Computed values

formula; space group; case; theory; valence band maximum below the vacuum level [eV]
(001) Cu₂HfS₂Se surface; C2/m, #12; 19.9 Å slab; HSE; 5.09